First-principles data

With r2SCAN+rVV10, we obtain for C₁₈H₁₄N₂O (C2/c, no. 15) a quadrupole coupling size (N) of 4.24 MHz and a highest NQR line (N) of 3.30 MHz.
Calculations on pyrochlore iridate Lu₂Ir₂O₇ with r2SCAN yield a plasma frequency of 1.59 eV, a rms Fermi velocity of 2.15 ×10⁵ m/s, a resistivity times mean free path of 43.2 ×10⁻¹⁶ Ω m² and a spin polarisation of current of -100 %.
With r2SCAN+rVV10, we obtain for Lu2CBr2 (R-3m) a distance to the next valence band of 0.00 eV.
With r2SCAN, we obtain for BaMgPtAg (R3m, no. 160) an elastic constant (C11) of 89.7 GPa, an elastic constant (C12) of 36.3 GPa, an elastic constant (C13) of 28.5 GPa, an elastic constant (C33) of 69.0 GPa, an elastic constant (C44) of 19.7 GPa and an elastic constant (C14) of -1.0 GPa.
With r2SCAN, we obtain for CuCrZrS₄ (P2/m, no. 10) a calculated least direct gap of 0.36 eV.
With r2SCAN, we obtain for La₂Cu (I4/mmm, no. 139) a permittivity at 633 nm (ε1) of -8.4 and a permittivity at 633 nm (ε2) of 21.
Calculations on K₂MnPo₂ (Ibam, no. 72) with r2SCAN+rVV10 yield a sizes of spin moments (with spin-orbit coupling, Mn) of 4.34 μB.
With r2SCAN+U, we obtain for Sr₂CoO₄ (C2/m, no. 12) a states at the Fermi level of 0.047 per eV per atom.
Calculations on PtAu3Ga2 (Cmc21) with r2SCAN yield a calculated band gap with spin-orbit coupling of 0.00 eV.
With r2SCAN+rVV10, we obtain for C₂₀H₂₄Cl₂N₈Ru (I4, no. 79) a shear modulus of 3.6 GPa, a Young's modulus of 9.9 GPa, a Poisson ratio of 0.36, a density of 1.67 g/cm³, a hydrostatic bulk modulus of 11.3 GPa and a universal anisotropy index of 3.4.
With r2SCAN+rVV10, we obtain for Li₃PaSn₂Te₆ (C2/m, no. 12) an electrons per atom (filled shells, Te 5s) of 1.7, a band centre from the valence band top (filled shells, Te 5s) of -10.95 eV, an electrons per atom (filled shells, Te 5p) of 4.5 and a band centre from the valence band top (filled shells, Te 5p) of -2.42 eV.
Calculations on YRhSn (Pnma, no. 62) with r2SCAN yield a formation energy of -0.93 eV per atom.
With r2SCAN+rVV10, we obtain for Sr2PdSb2 (C2/m) a mean Bader charge (Sr) of 1.39 e, a mean Bader charge (Pd) of -0.83 e and a mean Bader charge (Sb) of -0.98 e.
Calculations on Hf₃ZrNi₂ (Fmm2, no. 42) with r2SCAN yield a mean Bader basin volume (Hf) of 18.1 Å³, a mean Bader basin volume (Zr) of 17.2 Å³ and a mean Bader basin volume (Ni) of 17.8 Å³.
With r2SCAN, we obtain for La₂AuSi (Amm2, no. 38) a volume of 27.3 Å³ per atom.
With r2SCAN+rVV10, we obtain for Y₄SbTe₃ (Pm3̄m, no. 221) a field gradient Vzz (Sb) of 0.00 ×10²¹ V/m², a field gradient Vzz (Te) of 1.30 ×10²¹ V/m² and a field gradient's asymmetry (Te) of 0.00.
Calculations on MnV₃S₈ (P6₃mc, no. 186) with HSE06 yield a calculated least direct gap of 0.18 eV.
Calculations on RbCoRhSe₃ (P2₁/m, no. 11) with r2SCAN yield a formation energy of -0.70 eV per atom.
With r2SCAN, we obtain for Ag₂Zn₃Ga₂ (C2/m, no. 12) a colour CIELAB (L*) of 92, a colour CIELAB (a*) of 0.00, a colour CIELAB (b*) of 2 and a colour CIELAB (C*) of 2.
With r2SCAN, we obtain for Pr₃Ag₄Sn₄ (Immm, no. 71) an interband ε2 (3 eV) of 19 and an interband ε2 (5 eV) of 6.5.
Calculations on SrNiReO₆ (C2, no. 5) with r2SCAN+U yield an electron effective mass of 4.70 electron masses.
Calculations on BaCuBiSb (P4/nmm, no. 129) with r2SCAN+rVV10 yield a quadrupole coupling size (Cu) of 3.48 MHz, a highest NQR line (Cu) of 1.74 MHz, a field gradient Vzz (Bi) of -93.9 ×10²¹ V/m², a field gradient's asymmetry (Bi) of 0.00, a quadrupole coupling size (Bi) of 959 MHz and a highest NQR line (Bi) of 160 MHz.
Calculations on Cs2RbNpF8 (I-4m2) with r2SCAN+U yield a volume of 21.1 Å³ per atom.
With r2SCAN, we obtain for K₂UPuN₄ (P2/m, no. 10) an electrons per atom (filled shells, K 3p) of 6.0, a band centre from the valence band top (filled shells, K 3p) of -14.68 eV, an electrons per atom (filled shells, U 6d) of 1.9, a band centre from the valence band top (filled shells, U 6d) of -3.10 eV, an electrons per atom (filled shells, U 5f) of 2.6 and a band centre from the valence band top (filled shells, U 5f) of -1.83 eV.